Simulation summary

Q: What does DFT (PBEsol) give for the band of the antisymmetric Ti-Cl stretch of Cl bonded to Ti (mixed with the bend of OH bonded to Hf and Ti; skeletal bend at Ti bonded to three Cl and two O; the lower in wavenumber of 2 such; one mode per cell) at the reacting site after the step Hf-O-H* + TiCl4 → Hf-O-TiCl3* + HCl (earlier: HfCl4 binds at O-H and loses Cl as HCl, then H2O replaces the grafted group's Cl with OH, releasing HCl (three times)) on hydroxylated α-cristobalite SiO2(101) (single silanols, 4.9 OH/nm²) (supercell cross-section 1.6 nm²) (remark: not checked against measurements; the product may have lower forms; rough, from few k-points)?
A: The IR band intensity per simulation cell (sum over both field directions parallel to the surface) is 29 km/mol.

Q: What does HSE06 at r2SCAN's lattice give for the S–Sn complex (S_O–Sn_Hf) in monoclinic HfO2 in P2_1/c (charge +4, at a 3-fold site of O, C1 symmetry, local vibrational mode: the 2nd highest of 2, mainly a stretch of O-S) (remark: its lab check passed, but had no case like this)?
A: The harmonic frequency is 915 cm⁻¹.